S adatom on Cu(111) by r2SCAN+rVV10 (remark: this method missed its lab check on barriers) -> adatom migration barrier for hopping in the most favorable direction 0.159 eV
one W adatom on 0.25 ML S/Ru(0001) by PBEsol (remark: not checked against measurements; the added element's arrangement is assumed) -> adatom migration barrier for hopping in the most favorable direction 0.966 eV